First-principles data

compound  symmetry  system  functional  calculated bandgap energy [eV]
Ti3FeAl4  P4/mmm, No. 123  on the lattice of Mn3FeAl4  vdW-DF-C09  0.00
Al2CO  R-3m  -  TASK  2.23
Ta2TiNi  P4mm, No. 99  -  DFT (r2SCAN)  0.00
CdLaYAl  F-43m  -  r²SCAN-L  0.00